Calculated properties

| formula | symmetry | system | method | remark | result | experiment |
|---|---|---|---|---|---|---|
| monoclinic AgHgPS$_{4}$ | Pc | - | LDA | - | cell volume per atom 20.2 Å3/atom | - |
| rhombohedral Cd$_{5}$S$_{2}$Se$_{2}$Te | R3m | - | PET-OMat-S+D3(BJ) (machine-learned potential) | - | bulk modulus B 50 GPa | - |
| tetragonal MoFeIr$_{2}$ | I$\bar{4}$m2 | - | HSE06 | - | formation enthalpy 0.26 eV per atom | - |
| tetragonal YVO$_{4}$ | I4$_{1}$/amd | ε = +1.5% along [001], all other strain components zero | HSE06 | - | calculated band gap 4.39 eV | unstrained YVO4 (I41/amd): band gap = 3.8 eV |
| trigonal RbLiTeCl$_{6}$ | P312 | - | r2SCAN | - | formation enthalpy -1.38 eV per atom | - |
| orthorhombic InAl$_{3}$P$_{2}$Bi$_{2}$ | Cmm2 | - | PBEsol | - | electronic density of states near the Fermi level (within about 0.2 eV) 0.054 states/eV per atom; polycrystalline shear modulus in the Voigt-Reuss-Hill approximation 26.99 GPa; Young's modulus (Voigt–Reuss–Hill average) 69.89 GPa; Poisson's ratio (Hill) 0.295; polycrystalline P-wave velocity 4.211 km s⁻¹; shear sound speed (polycrystalline) 2.271 km s⁻¹ | - |
| rhombohedral Ti$_{3}$CoPt$_{2}$Ge$_{3}$ | R32 | - | PET-OMat-S (machine-learned potential) | - | bulk modulus B 162 GPa | - |
| tetragonal V$_{2}$Co$_{3}$ | I4/mmm | - | r2SCAN | without LO-TO splitting | highest Γ-point phonon frequency 294 cm^-1 | - |
| CaLaPd2As2 | C2/m | - | PET-OMat-S (machine-learned potential) | - | cell volume per atom 22.3 Å3/atom | - |
| hexagonal La$_{2}$LiCuSi$_{2}$ | P$\bar{6}$m2 | - | HSEsol+SOC | - | cell volume per atom 21.7 Å3/atom | - |
| orthorhombic MoPd$_{2}$ | Cmcm | - | PBEsol | - | electronic density of states near the Fermi level (within about 0.2 eV) 0.544 states/eV per atom; orientationally averaged unscreened plasma frequency 4.271 eV; direction-averaged ρλ 12.00 10⁻¹⁶ Ω m² | - |
| orthorhombic Ra$_{2}$PdO$_{3}$ | Immm | - | PET-MAD-S 1.6 (machine-learned potential) | - | cell volume per atom 18.6 Å3/atom | - |
| trigonal Cs$_{2}$PbF$_{6}$ | P$\bar{3}$m1 | at 1.5 GPa | LDA | - | cell volume per atom 17.2 Å3/atom | - |
| orthorhombic KNa$_{2}$SbS$_{2}$Se$_{2}$ | Fmm2 | - | PET-OMAD-S+D3(BJ) (machine-learned potential) | - | formation enthalpy -0.86 eV per atom | - |
| tetragonal RbMgAgTe$_{2}$ | I$\bar{4}$m2 | at the lattice parameters of CsMgAgTe$_{2}$ | LDA | - | calculated band gap 1.43 eV | - |
| trigonal TiZrV$_{2}$N$_{4}$ | P3m1 | at the lattice parameters of TiNbV$_{2}$N$_{4}$ | PBEsol+DMFT | - | largest local d moment surviving at long times in the paramagnet 0.324 μ_B; max. instantaneous d moment 1.812 μ_B; quasiparticle mass renormalization 1.311 | - |